{"compound": "P8S19", "space_group": "R3", "system": "element: S", "method": "r2SCAN+D4", "electric field gradient V_zz at the S site [10²¹ V/m²]": -25.40, "η_Q(S)": 0.65, "quadrupole coupling of ³³S [MHz]": 42.63, "quadrupole resonance frequency of ³³S [MHz]": 23.04}